Crystal, Space group, System, Theory, A_iso(¹³C) [MHz], "Dipolar part of the ¹³C hyperfine interaction, (A∥ − A_iso)/2 [MHz]", Voronoi spin population of the atom [electrons], Local s-channel spin population (PAW-sphere projection) [electrons], Local p-channel spin population (PAW-sphere projection) [electrons]
4H-silicon carbide, #186, "pair made of a vanadium substitutional on silicon and a sulfur substitutional on carbon, 4H polytype, charge +1, spin 1, on the quasi-cubic site of C and the quasi-cubic site of Si, about C3v symmetry, nucleus: C with 4 Si at 1.87 to 1.89 Å, 4.05 Å from the atom with the most spin, mean of 6 alike", HSE06, 2.89, 0.49, 0.006, 0.001, 0.003